We ran DFT-HSE06 on a (010) slab of ordered InP0.8Sb0.2 (roughly 11 Å in thickness, a {110} face of the cubic parent, outermost phosphorus substituted with arsenic) and found that its ionization energy is 4.91 eV.